Computed values

BEEF-vdW on rev-vdW-DF2 geometries run on clean hexagonal La2O3(0001), ordered monolayer of the carboxylic acid C9H18O2 (R-COOH → RCOO* + H*, R = octyl, H* on a surface anion), 4.99 molecules/nm², 2 per cell (remark: this kind of calculation missed its lab check; such changes were mostly too negative; includes a rearrangement of the surface) finished: WF shift vs. uncoated substrate (flat-band vacuum-level step) = -0.40 eV
rev-vdW-DF2 run on hydroxylated m-HfO2(001), 7.6 bridging OH groups per nm², ordered monolayer of the silanetriol C12H28O3Si (O-H* + R-Si(OH)3 → O-Si(OH)2R* + H2O, R = dodecyl), 3.79 molecules/nm², 1 per cell (remark: this kind of calculation missed its lab check; such changes were mostly too negative; the silanes aren't cross-linked) finished: WF shift vs. uncoated substrate (flat-band vacuum-level step) = -0.54 eV
rev-vdW-DF2 run on bare tetragonal SrTiO3(001), SrO-ended, ordered monolayer of C6H6O (R-OH → RO* + H*, R = phenyl, H* on a surface anion), 2.2 molecules/nm², 2 per cell (remark: this kind of calculation missed its lab check; such changes were mostly too negative) finished: WF shift vs. uncoated substrate (flat-band vacuum-level step) = 1.69 eV
optB88-vdW on rev-vdW-DF2 geometries run on bare Au(111), ordered monolayer of the alcohol C12H26O (R-OH → RO* + ½ H2, R = dodecyl), 4.58 molecules per nm², 1 per cell (remark: this kind of calculation missed its lab check; such changes were mostly too negative; noisy by about 0.05 eV; without the herringbone reconstruction) finished: work function change upon coating = -0.88 eV
optB88-vdW on rev-vdW-DF2 geometries run on bare rutile TiO2(110), ordered monolayer of the phosphonic acid C12H11O3P (R-PO(OH)2 → RPO3H* + H*, R = biphenyl-4-yl, H* on a surface anion), 3.49 molecules per nm², 2 per cell (remark: this kind of calculation missed its lab check; sensitive to the slab's thickness; such changes were mostly too negative; protons moved, so the layer isn't quite the equation's product) finished: WF shift vs. uncoated substrate (flat-band vacuum-level step) = -1.79 eV
r²SCAN+rVV10 on rev-vdW-DF2 geometries run on bare NiAl(110), ordered monolayer of the carboxylic acid C7H6O2 (R-COOH → RCOO* + ½ H2, R = phenyl), 4.33 molecules per nm², 2 per cell (remark: this kind of calculation missed its lab check; such changes were mostly too negative) finished: work function change upon coating = -2.15 eV
r²SCAN+rVV10 on rev-vdW-DF2 geometries run on pristine (100) facet of Cu, ordered monolayer of the thiol C6H5F9S (R-SH → RS* + ½ H2, R = 1H,1H,2H,2H-perfluorohexyl), 2.63 molecules/nm², 1 per cell (remark: this kind of calculation missed its lab check; without the metal adatoms that real thiolates bind; such changes were mostly too negative) finished: work function change upon coating = -0.75 eV
r²SCAN+rVV10 on rev-vdW-DF2 geometries run on pristine (0001) facet of Co, ordered monolayer of the phosphonic acid C18H39O3P (R-PO(OH)2 → RPO3* + H2, R = octadecyl), 4.76 molecules/nm², 1 per cell (remark: this kind of calculation missed its lab check; such changes were mostly too negative) finished: work function change upon coating = -1.88 eV
rev-vdW-DF2 run on 4H-SiC(0001), with one OH on each top Si atom, ordered monolayer of the silanetriol C2H8O3Si (O-H* + R-Si(OH)3 → O-Si(OH)2R* + H2O, R = ethyl), 3.49 molecules per nm², 2 per cell (remark: this kind of calculation missed its lab check; on the hexagonally stacked one of this polytype's two terraces; such changes were mostly too negative; the silanes aren't cross-linked; the uncoated slab has two close forms, which differ in work function) finished: WF shift vs. uncoated substrate (flat-band vacuum-level step) = 0.51 eV
r²SCAN+rVV10 on rev-vdW-DF2 geometries run on uncoated MgO(100) substrate, ordered monolayer of the amine C12H27N (R-NH2 → RNH2*, R = dodecyl), 3.79 molecules/nm², 1 per cell (remark: this kind of calculation missed its lab check; such changes were mostly too negative) finished: WF shift vs. uncoated substrate (flat-band vacuum-level step) = -1.32 eV
BEEF-vdW on rev-vdW-DF2 geometries run on H-terminated Si(110) (one H per surface Si atom), ordered monolayer of the alkene C20H40 (Si-H* + R-CH=CH2 → Si-CH2CH2R*, R = octadecyl), 4.79 molecules/nm², 2 per cell (remark: this kind of calculation missed its lab check; such changes were mostly too negative) finished: WF shift vs. uncoated substrate (flat-band vacuum-level step) = -0.71 eV
rev-vdW-DF2 run on pristine (111) facet of Pt, ordered monolayer of the phosphonic acid C4H11O3P (R-PO(OH)2 → RPO3H* + ½ H2, R = butyl), 3.75 molecules/nm², 1 per cell (remark: this kind of calculation missed its lab check; such changes were mostly too negative) finished: work function change upon coating = -1.80 eV
rev-vdW-DF2 run on bare RuAl(110), ordered monolayer of the alkyne C20H38 (R-C≡CH → RCC* + ½ H2, R = octadecyl), 3.19 molecules per nm², 2 per cell (remark: this kind of calculation missed its lab check; r2SCAN+rVV10's magnetism here may be an artefact; such changes were mostly too negative) finished: work function change upon coating = -1.12 eV
optB88-vdW on rev-vdW-DF2 geometries run on clean Ta-terminated θ-TaN(0001), ordered monolayer of the thiol C8H18S (R-SH → RS* + ½ H2, R = octyl), 3.84 molecules/nm², 2 per cell (remark: this kind of calculation missed its lab check; such changes were mostly too negative; noisy by about 0.05 eV) finished: work function change upon coating = -1.92 eV
rev-vdW-DF2 run on pristine (111) facet of Pd, ordered monolayer of the amine C4H11N (R-NH2 → RNH2*, R = butyl), 4.36 molecules/nm², 2 per cell (remark: this kind of calculation missed its lab check; r2SCAN+rVV10's magnetism here may be an artefact; such changes were mostly too negative) finished: work function change upon coating = -2.94 eV
r²SCAN+rVV10 on rev-vdW-DF2 geometries run on pristine (111) facet of Ag, ordered monolayer of the phosphonic acid C7H9O3P (R-PO(OH)2 → RPO3H* + ½ H2, R = benzyl), 3.97 molecules/nm², 2 per cell (remark: this kind of calculation missed its lab check; such changes were mostly too negative) finished: work function change upon coating = -0.43 eV
rev-vdW-DF2 run on uncovered (10-10) surface of hexagonal wurtzite-type ZnO, ordered monolayer of the amine C12H27N (R-NH2 → RNH2*, R = dodecyl), 3.98 molecules/nm², 2 per cell (remark: this kind of calculation missed its lab check; such changes were mostly too negative) finished: WF shift vs. uncoated substrate (flat-band vacuum-level step) = -2.46 eV
optB88-vdW on rev-vdW-DF2 geometries run on rutile GeO2, clean (110) surface, ordered monolayer of the carboxylic acid C13H26O2 (R-COOH → RCOO* + H*, R = dodecyl, H* on a surface anion), 4.2 molecules/nm², 3 per cell (remark: this kind of calculation missed its lab check; sensitive to the slab's thickness; such changes were mostly too negative; protons moved, so the layer isn't quite the equation's product) finished: WF shift vs. uncoated substrate (flat-band vacuum-level step) = -2.49 eV
optB88-vdW on rev-vdW-DF2 geometries run on pristine (111) facet of Al, ordered monolayer of the phosphonic acid C11H23O3P (R-PO(OH)2 → RPO3H* + ½ H2, R = undec-10-enyl), 4.15 molecules/nm², 2 per cell (remark: this kind of calculation missed its lab check; such changes were mostly too negative; noisy by about 0.05 eV; a thicker slab binds a little more weakly) finished: work function change upon coating = -1.43 eV
r²SCAN+rVV10 on rev-vdW-DF2 geometries run on pristine (111) facet of Rh, ordered monolayer of the thiol C11H24S (R-SH → RS* + ½ H2, R = undecyl), 5.36 molecules/nm², 1 per cell (remark: this kind of calculation missed its lab check; such changes were mostly too negative) finished: work function change upon coating = -1.97 eV
optB88-vdW on rev-vdW-DF2 geometries run on rutile SnO2, clean (110) surface, ordered monolayer of the carboxylic acid C5H10O2 (R-COOH → RCOO* + H*, R = butyl, H* on a surface anion), 4.66 molecules/nm², 2 per cell (remark: this kind of calculation missed its lab check; sensitive to the slab's thickness; such changes were mostly too negative; not every molecule is bonded to the surface; protons moved, so the layer isn't quite the equation's product) finished: WF shift vs. uncoated substrate (flat-band vacuum-level step) = -2.12 eV
optB88-vdW on rev-vdW-DF2 geometries run on uncoated AlN(10-10) substrate, ordered monolayer of the phosphonic acid C18H39O3P (R-PO(OH)2 → RPO3H* + H*, R = octadecyl, H* on a surface anion), 2.59 molecules/nm², 2 per cell (remark: this kind of calculation missed its lab check; such changes were mostly too negative; protons moved, so the layer isn't quite the equation's product) finished: WF shift vs. uncoated substrate (flat-band vacuum-level step) = 1.08 eV
BEEF-vdW on rev-vdW-DF2 geometries run on clean monoclinic ZrO2(001), ordered monolayer of the sulfonic acid C12H26O3S (R-SO3H → RSO3* + H*, R = dodecyl, H* on a surface anion), 2.48 molecules/nm², 2 per cell (remark: this kind of calculation missed its lab check; such changes were mostly too negative; the surface may rebuild to a lower form; includes a rearrangement of the surface) finished: WF shift vs. uncoated substrate (flat-band vacuum-level step) = -0.97 eV
optB88-vdW on rev-vdW-DF2 geometries run on uncoated TiC(100) substrate, ordered monolayer of the phosphonic acid C8H19O3P (R-PO(OH)2 → RPO3H* + ½ H2, R = octyl), 3.06 molecules/nm², 2 per cell (remark: this kind of calculation missed its lab check; such changes were mostly too negative; noisy by about 0.05 eV) finished: work function change upon coating = -0.20 eV
rev-vdW-DF2 run on bare Ir(111), ordered monolayer of the thiol C6H6S (R-SH → RS* + ½ H2, R = phenyl), 4.49 molecules per nm², 2 per cell (remark: this kind of calculation missed its lab check; such changes were mostly too negative) finished: work function change upon coating = -2.07 eV
r²SCAN+rVV10 on rev-vdW-DF2 geometries run on bare Ta(110), ordered monolayer of the alkyne C20H38 (R-C≡CH → RCC* + ½ H2, R = octadecyl), 5.21 molecules per nm², 2 per cell (remark: this kind of calculation missed its lab check; such changes were mostly too negative) finished: work function change upon coating = -1.05 eV
r²SCAN+rVV10 on rev-vdW-DF2 geometries run on pristine (0001) facet of Ti, ordered monolayer of the amine C8H19N (R-NH2 → RNH2*, R = octyl), 4.49 molecules/nm², 1 per cell (remark: this kind of calculation missed its lab check; r2SCAN+rVV10's magnetism here may be an artefact; such changes were mostly too negative; without spin, though the layer may be magnetic) finished: work function change upon coating = -2.95 eV
rev-vdW-DF2 run on uncoated RuO2(110) substrate, ordered monolayer of the amine C8H19N (R-NH2 → RNH2*, R = octyl), 2.55 molecules/nm², 1 per cell (remark: this kind of calculation missed its lab check; r2SCAN+rVV10's magnetism here may be an artefact; such changes were mostly too negative; without spin, though the layer may be magnetic) finished: work function change upon coating = -1.79 eV
r²SCAN+rVV10 on rev-vdW-DF2 geometries run on bare ZrN(100), ordered monolayer of the phosphonic acid C6H7O3P (R-PO(OH)2 → RPO3H* + ½ H2, R = phenyl), 3.18 molecules per nm², 1 per cell (remark: this kind of calculation missed its lab check; such changes were mostly too negative) finished: work function change upon coating = 0.13 eV
rev-vdW-DF2 run on bare β-Mo2N(001), ordered monolayer of the carboxylic acid C13H26O2 (R-COOH → RCOO* + ½ H2, R = dodecyl), 3.69 molecules per nm², 2 per cell (remark: this kind of calculation missed its lab check; r2SCAN+rVV10's magnetism here may be an artefact; such changes were mostly too negative) finished: work function change upon coating = -0.96 eV
BEEF-vdW on rev-vdW-DF2 geometries run on pristine (110) facet of W, ordered monolayer of the thiol C18H38S (R-SH → RS* + ½ H2, R = octadecyl), 3.54 molecules/nm², 1 per cell (remark: this kind of calculation missed its lab check; such changes were mostly too negative) finished: work function change upon coating = -2.02 eV
rev-vdW-DF2 run on bare GaN(10-10), ordered monolayer of the amine C6H7N (R-NH2 → RNH2*, R = phenyl), 3.04 molecules per nm², 1 per cell (remark: this kind of calculation missed its lab check; such changes were mostly too negative; protons moved, so the layer isn't quite the equation's product) finished: WF shift vs. uncoated substrate (flat-band vacuum-level step) = -1.10 eV